Simulation summary

1. orthorhombic ordered Ga<sub>0.2</sub>Al<sub>0.8</sub>N (Cmc2<sub>1</sub>): r²SCAN energy of formation -1.4 eV/atom
2. NaCaSb (F-43m): r²SCAN energy of formation -1.0 eV/atom
3. monoclinic Ca<sub>8</sub>Cu<sub>2</sub>O<sub>9</sub> (C2/m): r²SCAN energy of formation -2.8 eV/atom
4. AcNiRu (Imma): r²SCAN energy of formation 0.0 eV/atom
5. rhombohedral Sn<sub>3</sub>Ge<sub>19</sub>Si<sub>4</sub> (R3): r2SCAN+rVV10 energy of formation 0.0 eV/atom
6. Ca2NiV2O9 (P21/m): r2SCAN+U energy of formation -2.4 eV/atom
7. monoclinic NaLa<sub>2</sub>FeO<sub>6</sub> (P2<sub>1</sub>/c): r2SCAN+U energy of formation -2.7 eV/atom
8. orthorhombic nickelous sulfate (Cmcm): r2SCAN+U energy of formation -1.5 eV/atom; vs measured: formation enthalpy -213 kcal/mol (298 K, dissociation pressure)
9. hexagonal Ti<sub>2</sub>CrC<sub>3</sub> (P6<sub>3</sub>/mmc): r²SCAN energy of formation -0.6 eV/atom
10. Hf3AuGa (Pmn21): r²SCAN energy of formation -0.5 eV/atom
11. GaAl3O6 (Pc): HSE06 energy of formation -2.8 eV/atom
12. trigonal Na<sub>2</sub>IrN (P-3m1): r²SCAN energy of formation -0.2 eV/atom